First-principles data

Formula; Theory; Remark; Result
MnTiO3 (01-12)/AlAs (110) interface; r2SCAN+rVV10; -; "interface separation energy 1.01 J m⁻²; shortest distance across the interface 1.76 Å; dipole potential step across the interface -2.02 eV"
FeBO3 (0001)/Sr2Si (010) interface; r2SCAN+rVV10; -; "interface separation energy 2.33 J m⁻²; shortest distance across the interface 1.73 Å; dipole potential step across the interface 3.53 eV"
P-6m2 WN(10-12) on Pm-3m PrMg(100); r2SCAN+rVV10; -; "interface separation energy 2.80 J m⁻²; shortest distance across the interface 2.74 Å; Φ(WN) − Φ(PrMg) 1.94 eV"
P21/c Pt5Se4(001) on Fm-3m Na2Se(110); r2SCAN+rVV10; this method failed a lab check: work of separation; interface separation energy 0.917 J m⁻²